Crystal  Space group  Functional  Result
VCo4Ga5  P4/mmm  r²SCAN  average net Bader charge per V atom 0.64 e; average net Bader charge per Co atom -0.33 e; average net Bader charge per Ga atom 0.14 e
Ac6LiS14Si2  P3, #143  r2SCAN+rVV10  average net Bader charge per Li atom 0.90 e; average net Bader charge per Ac atom 2.10 e; average net Bader charge per Si atom 2.71 e; average net Bader charge per S atom -1.35 e
Br6GaHfLi  P-31c, #163  r2SCAN+rVV10  nearest-neighbour Hf–Br distance 2.61 angstrom; nearest-neighbour Li–Br distance 2.70 angstrom; nearest-neighbour Ga–Br distance 3.05 angstrom
FePdPtZn  I-4m2, #119  r²SCAN  density of states at the Fermi energy 0.33 per eV per atom
Y2MgNi2  Cmmm  r²SCAN  interband contribution to ε2 at 0.5 eV 61; interband contribution to ε2 at 0.75 eV 48; interband contribution to ε2 at 1 eV 32; interband contribution to ε2 at 1.25 eV 26; interband contribution to ε2 at 1.5 eV 24; interband contribution to ε2 at 2 eV 16
CeCl6Pu  P-6, #174  r2SCAN+U  net magnetization 0.75 μB per atom
Br2ClCsMn  P4/mmm, #123  r2SCAN+U+rVV10  main component Vzz of the EFG tensor at Cl 11.3 ×10²¹ V/m²; electric field gradient asymmetry η at the chlorine nucleus 0.00; magnitude of the Cl quadrupole coupling constant 22.2 MHz; highest NQR transition frequency for Cl 11.1 MHz
NiO6PaSr2  C2/m, #12  r2SCAN+U  conduction-band effective mass 0.70 m0
CdI2  R-3m  r2SCAN+rVV10  average net Bader charge per Cd atom 0.90 e; average net Bader charge per I atom -0.45 e
C13H14N4O5  P-1, #2  HSE  calculated energy band gap 2.95 eV
Fe2Hf3Zn  P4/mmm, #123  r²SCAN  worst-axis resistivity scaling figure of merit ρ0 × λ 73.7 ×10⁻¹⁶ Ω m²
PtTe5Y6  C2/m, #12  r2SCAN+rVV10  volume-specific absorption cross-section σ_abs/V of a small sphere in H₂O (400–700 nm) 12 μm²/μm³; volume-specific absorption cross-section σ_abs/V of a small sphere in H₂O (700–1350 nm) 8.9 μm²/μm³